First-principles data

1. CoBe₂(101̄1) surface [P6̄2m, hexagonal]: r²SCAN (remark: perhaps lowered by a distortion) specific surface energy 2.39 J m⁻²
2. Nb₁₉Ge₅(101̄) surface [P2/m, monoclinic]: r²SCAN specific surface energy 2.18 J m⁻²